When Ta substituting for Zr in tetragonal GaPtZr4 (I422, No. 97) (1 out of 16) is calculated with HSE (remark: doubtful: the cells may differ in a second way, such as a distortion that only some of them made, so their differences needn't come from the stated change), the substitution energy E_sub is 0.61 eV.
We ran r²SCAN on Ge substituting for Ga in cubic CoGaMnRu (F-43m, No. 216) (1 out of 8) (remark: doubtful) and found that its substitution energy E_sub is -0.44 eV.